* SnSSe, sheet, two layers, turned 180°, Se over Se: PBEsol+D3 (remark: doubtful) EA 5.51 eV
* HfSSe, sheet, two layers, parallel, S over Hf: PBE+D3(BJ) (remark: doubtful) EA 5.16 eV
* WSe2, sheet, two layers, turned 180°, Se over a hollow: r2SCAN+rVV10 EA 3.71 eV
* HfSe2, freestanding sheet, bilayer, 180° twist, Se on top of Se: optB86b-vdW EA 5.67 eV
* In2TeSe, freestanding sheet, 180°-twisted bilayer, Se-on-Te stacking: r2SCAN meta-GGA (remark: doubtful) EA 4.02 eV
* MoSe2, freestanding sheet, bilayer, 180° twist, Se above a hollow site: PBE+D2 EA 3.92 eV
* BSb, freestanding sheet: HSE06 hybrid DFT EA 4.14 eV
* Bi2PbTe4, freestanding sheet, parallel-stacked bilayer, Te on top of Bi: rev-vdW-DF2 EA 4.55 eV
* GeSb2Se4, freestanding sheet: MS2 (remark: doubtful) EA 4.72 eV
* In2SeS, freestanding sheet, parallel-stacked bilayer with S in the hollow position: PBE+D3(BJ) (remark: doubtful) EA 4.51 eV
* GeC, sheet, two layers, parallel, C over C: rev-vdW-DF2 EA 3.55 eV
* WSeTe, freestanding sheet, 180°-twisted bilayer, Te-on-W stacking: SCAN (remark: doubtful) EA 4.65 eV